First-principles data

| crystal | symmetry | functional | theoretical gap between filled and empty bands at the mesh's k-points, which can be wider than the band gap (0 if under 0.1 eV) [eV] |
|---|---|---|---|
| CuPdCrAs | #141 | PBE | 0.00 |
| BaP2Cr2O8 | #1 | r2SCAN | 1.51 |